Au-Ti-Al compound Au2TiAl (No. 225) by RPBE + Boltzmann transport (remark: the same calculation in r2SCAN missed its lab check; the phonons aren't converged; the lattice has imaginary phonons at 295 K in one or more functionals) => phonon contribution to the electrical resistivity at 295 K 51.5 μΩ cm, phonon contribution to the electrical resistivity at 373 K 65.0 μΩ cm